First-principles data

When ordered AlP0.5As0.5 (#160) is calculated with r²SCAN, the lattice constant a is 3.940 Å and the lattice constant c is 77.24 Å.